DFT results

| Crystal | System | Theory | Remark | Core-level Si 2p binding-energy shift (relative to the mean line inside the Si without the defect) [eV] | Initial-state part of the Si 2p shift (relative to the mean line inside the Si without the defect) [eV] | Final-state (screening) part of the Si 2p shift (relative to the mean line inside the Si without the defect) [eV] |
|---|---|---|---|---|---|---|
| SiO2/Si(001) | Si atom (bonded to 3 Si at 2.34 to 2.40 Å and 1 As at 2.39 Å; bonded to the added As; 1.9 Å into the Si from the interface) at a Si dangling bond (backed by three Si, a model of the Pb1 centre) with As in place of the Si (charge 0; 0.5 Å into the Si from the interface) in a stack | PBEsol ΔSCF on HSE06 geometries | atoms' shifts narrowly missed their lab check; one small model of the interface; the frozen core made Si's shifts 12% too large in test molecules | 0.17 | 0.10 | 0.07 |